Simulation summary

According to ωB97M-V//ωB97X-D3(BJ), the gas-phase dissociative electron attachment e⁻ + SnCl2(OtBu) → SnCl2 + OtBu⁻ (remark: not checked against measurements) has a thermodynamic energy threshold E_thr at 0 K of -0.36 eV. According to r2SCAN molecular dynamics, a recoiling Si atom in SiO2 (α-quartz structure, bonded to 4 O, 180-atom cell at 0 K, kicked about 3° off the line of one of its bonds, away from that neighbour, 66° from pointing at a bonded neighbour, 68° from the c axis, on a line that passes 1.4 Å from the Si atom 4.7 Å ahead) has a maximum displacement of the primary knock-on atom after a recoil of 11.9 eV of 1.86 angstrom, a maximum displacement of the primary knock-on atom after a recoil of 14.3 eV of 2.03 angstrom, a maximum displacement of the primary knock-on atom after a recoil of 17.2 eV of 2.24 angstrom, a maximum displacement of the primary knock-on atom after a recoil of 20.6 eV of 2.52 angstrom, a maximum displacement of the primary knock-on atom after a recoil of 24.8 eV of 2.93 angstrom and a maximum displacement of the primary knock-on atom after a recoil of 29.7 eV of 3.50 angstrom. According to ωB97M-V//r2SCAN+rVV10, the ligand transfer F* + BCl3 → Cl* + BFCl2, which hands Cl to a top Ca atom (originally bonded to 7 F) on CaF2 (111) surface (1.52 nm² slab cell) (remark: not checked against measurements) has a reactant adsorption energy before reaction (negative means binding) of -1.33 eV, a reaction energy from the separated reactants to the separated products of -0.82 eV, a reaction energy to the adsorbed products, referenced to the separated reactants, excluding desorption of -1.15 eV and an E_des(product) of 0.33 eV. At the optB88-vdW//r2SCAN+rVV10 level, the reaction [C5H7O2]* + MoO2Cl2 → Cl* + [C5H7O2]MoO2Cl* at a full inhibitor layer of acetylacetone (enol) (bound by Hacac + OH* → C5H7O2* + H2O; 3.6 per nm²), less one molecule per cell, on a-Al2O3 slab with 7.2 surface OH per nm² (in-plane cell area 1.11 nm²) (remark: not checked against measurements; a surface atom is drawn up, over an unknown barrier; from a constrained structure, not a true saddle; one patch of a glass that a learned potential made; the slab has a lower form; the top may be a constrained point on the way into the layer) shows a transition-state energy relative to the separated reactants of 0.10 eV and an activation barrier relative to the adsorbed state of 0.57 eV. At the r2SCAN-D4//ωB97X-D3(BJ) level, the gas-phase dissociation BMe2(iPr) → BMe2 + iPr (remark: not checked against measurements) shows a BDE at 0 K of 3.67 eV. According to HSE06 on r2SCAN geometries, an In atom (bonded to 6 O at 2.10 to 2.55 Å) in amorphous In-Ga-Zn oxide (In:Ga:Zn = 5:1:6) (defect-free, quenched sample 3) (remark: such values missed their lab check, which had only other elements; a learned potential made the glass) has a ¹¹⁵In nuclear quadrupole coupling constant (C_Q) of 274 MHz. At the r2SCAN+rVV10 level, antiparallel bilayer ZrSe2 with AbC AcB stacking (site letters run upward, cations lowercase and anions uppercase, doped between two symmetric gate electrodes, Fermi statistics at 300 K, nuclei fixed) (remark: not checked against measurements; rough if the carriers fill a light pocket) shows a μ − E_VBM at an areal hole density of 3×10¹³ cm⁻² of -110 meV, a μ − E_VBM at an areal hole density of 1×10¹³ cm⁻² of -39 meV, a μ − E_VBM at an areal hole density of 0.3×10¹³ cm⁻² of 13 meV, an E_F − E_C at n = 0.3×10¹³ cm⁻² of -56 meV, an E_F − E_C at n = 1×10¹³ cm⁻² of -26 meV and an E_F − E_C at n = 3×10¹³ cm⁻² of 6 meV. According to ωB97X-D3(BJ), gaseous MoCl5(NH2)⁻ (doublet, anion of: amidopentachloromolybdenum) has a charge on the Mo atom from Hirshfeld population analysis (HPA) of 0.63 e, a min. signed Hirshfeld charge on one Cl atom of -0.38 e, a most positive stockholder (Hirshfeld) charge of any Cl atom of -0.28 e, a Hirshfeld group charge q(NH2) of the amido ligand of -0.08 e, a spin population (Hirshfeld) of the molybdenum atom of 0.85 and a lowest Hirshfeld atomic spin density among the Cl atoms of -0.01. According to PBEsol on HSE06 geometries, Cu_Si in 4H-silicon carbide (4H polytype, charge +1, spin 1, on the hexagonal site of Si, about C1 symmetry, nucleus: Si with 4 C at 1.87 to 1.89 Å, 1.87 Å from the atom with the most spin) has a ∫(ρ↑ − ρ↓) dV over the atom's Voronoi cell of 0.011 electrons. According to transition-state theory on optB88-vdW//r2SCAN+rVV10, the reaction [C2H3O2]* + Ru(EtCp)(dmpd) → dmpd* + [C2H3O2]Ru(EtCp)* (Ru(EtCp)(dmpd) = (2,4-dimethylpentadienyl)(ethylcyclopentadienyl)ruthenium) at a full inhibitor layer of acetic acid (bound by AcOH → C2H3O2* + ½ H2; 5.6 per nm²) on clean TiN (100) facet (1.78 nm² slab cell, gas phase at 10 Pa) (remark: not checked against measurements; from a constrained structure, not a true saddle; its electronic state is in doubt; the final products' energy is unknown; with estimated vibrations) has a log10(net TOF / s⁻¹) at 150 °C, without competing reactions of -60.3, a log10(net TOF / s⁻¹) at 250 °C, without competing reactions of -49.0 and a log10(net TOF / s⁻¹) at 350 °C, without competing reactions of -41.4. According to RPBE on r2SCAN+rVV10 geometries, single Li atom on Se-deficient freestanding monolayer GaSe, one Se atom removed from the top surface (remark: not checked against measurements) has a penetration barrier from above, relative to the landing site of 0.93 eV and a penetration barrier from below, relative to the landing site of 1.07 eV. According to LAK, CsCl-type LaAg in Pm-3m (r2SCAN structure) (remark: the lattice has imaginary phonons at 295 K in one or more functionals) has an areal ballistic conductance for transport normal to the (001) plane of 0.596 ×10¹⁵ S/m², an areal ballistic conductance for transport normal to the (110) plane of 0.640 ×10¹⁵ S/m² and an areal ballistic conductance for transport normal to the (111) plane of 0.669 ×10¹⁵ S/m². According to r2SCAN+rVV10//rev-vdW-DF2, the reaction SiHOCH(CH2N(CH3)2)(CH3)* → dmap* + SiH* on Ni(111) (dmap: 1-dimethylamino-2-propoxide) (remark: not checked against measurements) has a reaction energy E_rxn, non-interacting separate adsorbates of 0.01 eV. At the RPBE//r2SCAN+rVV10 level, the etch step *ZnBr + HBr(g) → *ZnBr-Br + H (on 1 O) (HBr splitting its H-Br bond; once the site has reacted with 1 HBr) on bare a-InGaZnO4 (at a site with one Zn that starts bonded to O at 1.95, O at 2.03, O at 2.04 and Br at 2.41 Å, 1.16 nm² cell) (remark: not checked against measurements; one patch of a glass that a learned potential made) shows an E_ads of the reactant (negative if bound) of 0.17 eV and an energy of reaction (infinitely separated reactants to product) of -0.38 eV. According to transition-state theory on rev-vdW-DF2//r2SCAN+rVV10, tetrakis(dimethylamido)molybdenum adsorbed on a full inhibitor layer of acetylacetone (enol) (bound by Hacac → C5H7O2* + ½ H2; 2.7 per nm²) on bare W(110) (1.48 nm² cell, gas at 10 Pa) (remark: not checked against measurements; with estimated vibrations) has a log10 θ_eq of the intact molecule at 250 °C, neglecting reactions of -9.3. At the RPBE on r2SCAN+rVV10 geometries level, an Pb atom adsorbed on free-standing defective graphene with a tetravacancy, one C and its first-neighbour shell being absent (remark: the same calculation in r2SCAN+rVV10 missed its lab check) shows an E_ads at the most favorable site, referenced to the isolated atom, positive for binding of 1.40 eV, an E_TS − E_free atom for penetration through the sheet of 1.59 eV, an energy of the most strongly bound site measured from the adatom state on the pristine sheet of -1.43 eV and an energy of the penetration transition state referenced to the adatom on the pristine sheet of 1.57 eV. According to scalar-relativistic r2SCAN, a single gas-phase pair of neutral F and Ti atoms (lowest state found, φ defined by V(r) = (Z_1Z_2e²/4πε_0r)φ(r)) (remark: not checked against measurements; r2SCAN's free Ti atom has a configuration that isn't the lowest in CCSD(T)) has a screening function of the repulsive pair potential at 0.7 Å of 0.0334, a screening function of the repulsive pair potential at 0.8 Å of 0.0219, a screening function of the repulsive pair potential at 0.9 Å of 0.0146, a screening function of the repulsive pair potential at 1 Å of 0.00953, a screening function of the repulsive pair potential at 1.1 Å of 0.00568 and a screening function of the repulsive pair potential at 1.2 Å of 0.00266. At the HSE06 on r2SCAN geometries level, an O atom (bonded to 2 In and 1 Ga; 3.55 Å from the defect) at interstitial H (charge -1; as a hydroxyl; nearest metals Zn at 2.5 Å, In at 2.6 Å, In at 2.6 Å, Zn at 2.9 Å and Ga at 3.0 Å) in amorphous In-Ga-Zn oxide (In:Ga:Zn = 2:2:1) (remark: such values missed their lab check; a learned potential made the glass; metals trap two of the electrons, and in HSE06 such forms are almost never as stable as charge +1; includes a lasting rearrangement of the glass) shows a ¹⁷O quadrupole coupling constant (C_Q) of 5.20 MHz. At the PBEsol ΔSCF on r2SCAN+rVV10 geometries level, a C atom (in C8H11O2Si; bonded to 3 H and O; one of 2 alike) of the adsorbed product of the step Si-H* + SiPh(OMe)3 → Si-SiPh(OMe)2* + MeOH on H/Si(100)-(2×1) (1 ML, one H per dimer atom) (coverage 0.85 × 10¹⁴ cm⁻²) (remark: its lab check passed, but had no case like this; the product may have lower forms) shows a binding energy E_b of the carbon 1s level with respect to the vacuum level of the surface without adsorbates (calibrated to one measured line) of 291.08 eV. According to rev-vdW-DF2//r2SCAN+rVV10, AlEt3 adsorbed on bare anatase TiO2(101) (undissociated, 0.86 molecules/nm²) (remark: not checked against measurements; counts from the monomer, though the vapour can be largely dimers; at best metastable, as a reacted form is lower in r2SCAN+rVV10) has an energy of adsorption, negative when adsorption is favorable of -1.67 eV. At the transition-state theory with Eckart tunneling on r2SCAN-D4//ωB97X-D3(BJ) level, the gas-phase oxidative addition RuCl2(CO)2 + NH3 → RuH(NH2)Cl2(CO)2 (remark: the same calculation in ωB97M-V missed its lab check on rates; may be far slower at low pressure; the pair may be trapped as a complex) shows a log₁₀[k_∞(100 °C)/(cm³ molec⁻¹ s⁻¹)] of -23.7, a log₁₀[k_∞(200 °C)/(cm³ molec⁻¹ s⁻¹)] of -21.5, a log₁₀[k_∞(300 °C)/(cm³ molec⁻¹ s⁻¹)] of -20.1 and a log₁₀[k_∞(400 °C)/(cm³ molec⁻¹ s⁻¹)] of -19.0. At the HSE level, near-interface oxygen vacancy in a-Al2O3/a-InGa3Zn2O8 (0.3 Å into the amorphous InGa3Zn2O8 from interface 1, total charge +1, reaction: H in the O vacancy → the vacancy + H on a nearby anion) (remark: one path at one site in one model; not checked against measurements) shows a forward reaction barrier of 1.67 eV, an E_a,rev of 1.87 eV and a ΔE_rxn of -0.19 eV. At the ωB97M-V//r2SCAN+rVV10 level, the reaction [C4H7O2]* + Ru(EtCp)2 → EtCp* + [C4H7O2]Ru(EtCp) (Ru(EtCp)2 = bis(ethylcyclopentadienyl)ruthenium) at a full inhibitor layer of butanoic acid (bound by nPrCOOH + NH2* → C4H7O2* + NH3; 4.3 per nm²), less one molecule per cell, on amorphous Si3N4 with 4.3 NH2 and 4.3 NH per nm² (1.16 nm² cell) (remark: not checked against measurements; from a constrained structure, not a true saddle; its edge-sharing tetrahedra may be unusually reactive; one patch of a glass that a learned potential made; the slab has a lower form) shows a transition-state energy relative to the separated reactants of 4.54 eV and an activation barrier relative to the adsorbed state of 5.47 eV. According to LAK on r2SCAN geometries, an O atom (bonded to 1 In and 3 Zn; 3.95 Å from the defect) at an O vacancy (charge +2; the missing O was bonded to 1 In and 3 Zn; nearest metals Zn at 2.0 Å, Zn at 2.3 Å, In at 2.4 Å, Zn at 2.6 Å and Zn at 3.3 Å) in amorphous mixed oxide of indium, gallium and zinc in the atomic proportions 1:1:4 (remark: such values missed their lab check; a learned potential made the glass) has a ¹⁷O quadrupole coupling constant (C_Q) of -2.23 MHz. At the ωB97M-V/SMD//B3LYP-D4 level, the hydrolysis of Si(NH2)2(OH)-OSiH3 (a SiON cluster model) at the Si-O bond by liquid water (3 additional explicit water molecules, pure water, associative mechanism) (remark: this method missed its lab check; the change with temperature is unreliable; probably overstates the barrier, as another protonated group would leave first) shows a ΔG‡ at 80 °C (maximum rise in G from the reactants or any prior on- or off-path minimum) of 72.7 kJ mol⁻¹, a per-bond log10 TST rate (rate in s⁻¹) in water alone at T = 80 °C of 2.1, a ΔG‡ at 160 °C (maximum rise in G from the reactants or any prior on- or off-path minimum) of 87.2 kJ mol⁻¹ and a per-bond log10 TST rate (rate in s⁻¹) in water alone at T = 160 °C of 2.4. According to optB88-vdW//rev-vdW-DF2, the decomposition of surface-bound NH3 to surface-bound NH2 and hydrogen adatom on Ru(10-15) (remark: not checked against measurements) has a reaction energy E_rxn, non-interacting separate adsorbates of -0.56 eV. According to r²SCAN, a Zn atom (bonded to 5 O; 2.42 Å from the defect) at interstitial H (charge +1; as a hydroxyl; nearest metals Zn at 2.4 Å, Zn at 2.5 Å, Zn at 2.7 Å, Ga at 2.9 Å and In at 2.9 Å) in amorphous In-Ga-Zn oxide (In:Ga:Zn = 1:3:6) (remark: such values missed their lab check; a learned potential made the glass) has a QCC C_Q for Zn-67 of -21.6 MHz and an EFG tensor asymmetry of 0.29. At the scalar-relativistic r2SCAN level, a single gas-phase pair of neutral V and Tc atoms (lowest state identified, spin-unrestricted SCF) shows a difference between the numbers of majority- and minority-spin electrons at 0.25 Å of 0.00, a difference between the numbers of majority- and minority-spin electrons at 0.3 Å of 2, a difference between the numbers of majority- and minority-spin electrons at 0.35 Å of 2, a difference between the numbers of majority- and minority-spin electrons at 0.4 Å of 2, a difference between the numbers of majority- and minority-spin electrons at 0.6 Å of 2 and a difference between the numbers of majority- and minority-spin electrons at 0.7 Å of 0.00. According to r2SCAN with spin–orbit coupling, LuRh3B2 in P6/mmm (r2SCAN structure) has a ρ₀λ product along a (constant mean free path approximation) of 31.8 ×10⁻¹⁶ Ω m², a ρλ along the c axis at constant λ of 5.76 ×10⁻¹⁶ Ω m² and a ρλ (constant λ, from direction-averaged σ) of 12.7 ×10⁻¹⁶ Ω m². According to unimolecular rate theory on ωB97M(2)//PBE0-D3(BJ), gaseous AlBr3 (10 Pa in 100 Pa N2) (remark: the same calculation in ωB97M-V missed its lab check on main-group rates) has a log10 of an upper bound on the summed rates of all one-step unimolecular decomposition channels in s⁻¹ at 100 °C of -42.5, a log10 of an upper bound on the summed rates of all one-step unimolecular decomposition channels in s⁻¹ at 200 °C of -30.8, a log10 of an upper bound on the summed rates of all one-step unimolecular decomposition channels in s⁻¹ at 300 °C of -23.3 and a log10 of an upper bound on the summed rates of all one-step unimolecular decomposition channels in s⁻¹ at 400 °C of -18.1. At the ωB97M-V//ωB97X-D3(BJ) level, the gas-phase dissociative ionization e⁻ + WF3Cl2 → WF3Cl⁺ + Cl + 2 e⁻ (remark: not checked against measurements) shows a thermodynamic energy threshold E_thr at 0 K of 11.94 eV. At the DD-RSH-CAM level, Si_P in zinc-blende aluminum phosphide shows a shortest Si–Al bond length, q = +1 of 2.44 angstrom, a Δr(Si) from the lattice site, q = +1 of 0.09 angstrom, a shortest Si–Al bond length, q = 0 of 2.40 angstrom and a Δr(Si) from the lattice site, q = 0 of 0.09 angstrom.